Within AM05, the Nb5Bi(100) surface (Cmmm) (6.9 Å slab) (remark: doubtful) is found to have an electronic DOS in a window of about ±0.2 eV centered on the Fermi energy of 0.942 states/eV per atom.
the Ag2V3S6Se(10-10) surface (P-62m) (14.1 Å slab) was studied in DFT-PBEsol, where its electronic DOS in a window of about ±0.2 eV centered on the Fermi energy equals 0.297 states/eV per atom.
the ZrTa2C3(010) surface (C2/c) (9.6 Å slab) was studied in hybrid DFT (HSE06), where its electronic DOS in a window of about ±0.2 eV centered on the Fermi energy equals 0.261 states/eV per atom.
the La3PAs2(001) surface (Immm) (12.9 Å slab) was studied in WC, where its electronic DOS in a window of about ±0.2 eV centered on the Fermi energy equals 0.230 states/eV per atom.
Within hybrid DFT (HSE06), Ta5Mo3 (P4/mmm) is found to have an electronic DOS in a window of about ±0.2 eV centered on the Fermi energy of 0.812 states/eV per atom.
Within DFT (LDA), a two-dimensional structure of NbS2 (R-3m) (number of layers: 1) is found to have an electronic DOS in a window of about ±0.2 eV centered on the Fermi energy of 0.644 states/eV per atom.
the W3Si4(100) surface (I4/mmm) (4.8 Å slab) was studied in DFT (r2SCAN), where its electronic DOS in a window of about ±0.2 eV centered on the Fermi energy equals 0.616 states/eV per atom.
Within HSE03, Zr4TiIn3 (I4/mmm) is found to have an electronic DOS in a window of about ±0.2 eV centered on the Fermi energy of 0.827 states/eV per atom.
Within DFT-PBEsol, Pt3Pd2Zn4 (P-3m1) is found to have an electronic DOS in a window of about ±0.2 eV centered on the Fermi energy of 0.276 states/eV per atom, a G_VRH of 53.36 GPa, an E_Hill of 146.5 GPa, a single-crystal elastic constant C11 of 299.0 GPa, a single-crystal elastic constant C12 of 162.4 GPa and a single-crystal elastic constant C13 of 127.2 GPa.
Within vdW-DF, the Au3In4Sn2(100) surface (I-4m2) (4.6 Å slab) is found to have an electronic DOS in a window of about ±0.2 eV centered on the Fermi energy of 0.536 states/eV per atom.
Within hybrid DFT (HSE06), the Ti2MoGa2(100) surface (P4/mbm) (13.5 Å slab) is found to have an electronic DOS in a window of about ±0.2 eV centered on the Fermi energy of 0.635 states/eV per atom.
Within DFT (r2SCAN), the TiTaMnIr(110) surface (F-43m) (8.7 Å slab) (remark: doubtful) is found to have an electronic DOS in a window of about ±0.2 eV centered on the Fermi energy of 0.622 states/eV per atom, a spin polarization P close to the Fermi level of -30.12 % and a highest spin moment of any atom of 2.402 Bohr magnetons.
Within r2SCAN+SOC, the TaRh2(001) surface (Pnma) (12.3 Å slab) is found to have an electronic DOS in a window of about ±0.2 eV centered on the Fermi energy of 0.526 states/eV per atom.
the Ru2Rh2NiAl5(110) surface (P4mm) (6.3 Å slab) was studied in hybrid DFT (HSE06), where its electronic DOS in a window of about ±0.2 eV centered on the Fermi energy equals 0.301 states/eV per atom.
the Sr2Pd4As3(100) surface (I-4m2) (8.5 Å slab) was studied in DFT (r2SCAN) (remark: doubtful), where its electronic DOS in a window of about ±0.2 eV centered on the Fermi energy equals 0.469 states/eV per atom.
The (110) surface of Ta5W4Ru (P4/mmm) (6.8 Å film) was studied in r2SCAN+SOC, where its electronic DOS in a window of about ±0.2 eV centered on the Fermi energy equals 0.936 states/eV per atom.
the Pt3Sn(0001) surface (P6_3/mmc) (4.6 Å slab) was studied in hybrid DFT (HSE06), where its electronic DOS in a window of about ±0.2 eV centered on the Fermi energy equals 0.871 states/eV per atom.
Within hybrid DFT (HSE06), LaIrZn (P-6m2) is found to have an electronic DOS in a window of about ±0.2 eV centered on the Fermi energy of 0.425 states/eV per atom and a Fermi velocity averaged over the Fermi surface of 4.679 10⁵ m/s.
Within DFT-PBEsol, VNiGa (P6_3/mmc) is found to have an electronic DOS in a window of about ±0.2 eV centered on the Fermi energy of 1.018 states/eV per atom.
The (110) surface of MgPtIn (I4mm) (14.7 Å film) was studied in optB88-vdW, where its electronic DOS in a window of about ±0.2 eV centered on the Fermi energy equals 0.355 states/eV per atom.
the Ca2MgAu(110) surface (P4/mmm) (5.1 Å slab) was studied in r2SCAN+SOC (remark: doubtful), where its electronic DOS in a window of about ±0.2 eV centered on the Fermi energy equals 0.798 states/eV per atom.
the Sr2MgIn2(100) surface (P4/mbm) (11.9 Å slab) was studied in hybrid DFT (HSE06), where its electronic DOS in a window of about ±0.2 eV centered on the Fermi energy equals 0.520 states/eV per atom.
Within DFT-PBEsol, the Ti5Fe4Rh(110) surface (P4/mmm) (4.2 Å slab) is found to have an electronic DOS in a window of about ±0.2 eV centered on the Fermi energy of 1.007 states/eV per atom and a highest spin moment of any atom of 0.000 Bohr magnetons.
Within DFT (r2SCAN), a (101)-oriented film of Sr2Ag (around 10 angstroms thick, outermost strontium swapped out for barium) is found to have an electronic DOS in a window of about ±0.2 eV centered on the Fermi energy of 0.951 states/eV per atom.
Within DFT-PBEsol, the TiNbC2(110) surface (P4/mmm) (6.6 Å slab) is found to have an electronic DOS in a window of about ±0.2 eV centered on the Fermi energy of 0.240 states/eV per atom.
Within HSEsol, the (110) surface of WMoGe4 (P4/mmm) (4.7 Å film) is found to have an electronic DOS in a window of about ±0.2 eV centered on the Fermi energy of 0.501 states/eV per atom.
A (001) film of Hf2O (about 8 Å thick) was studied in DFT (r2SCAN), where its electronic DOS in a window of about ±0.2 eV centered on the Fermi energy equals 0.619 states/eV per atom.
ScV2B6 (P6/mmm) was studied in DFT-PBEsol, where its electronic DOS in a window of about ±0.2 eV centered on the Fermi energy equals 0.301 states/eV per atom, its G_VRH equals 247.7 GPa, its E_Hill equals 564.7 GPa, its single-crystal elastic constant C11 equals 652.2 GPa, its single-crystal elastic constant C12 equals 81.31 GPa and its single-crystal elastic constant C13 equals 118.5 GPa.
the PdAg4Zn5(101) surface (P4/mmm) (6.0 Å slab) was studied in mBEEF, where its electronic DOS in a window of about ±0.2 eV centered on the Fermi energy equals 0.359 states/eV per atom.
Within DFT (r2SCAN), the La2NiAl4Ge2(101) surface (I4/mmm) (8.3 Å slab) is found to have an electronic DOS in a window of about ±0.2 eV centered on the Fermi energy of 0.433 states/eV per atom.
Within DFT (r2SCAN), the (110) surface of Hf4RhCu (P4/mmm) (9.0 Å film) is found to have an electronic DOS in a window of about ±0.2 eV centered on the Fermi energy of 0.706 states/eV per atom.
Within hybrid DFT (HSE06), LaCoZn (P-62m) is found to have an electronic DOS in a window of about ±0.2 eV centered on the Fermi energy of 0.458 states/eV per atom.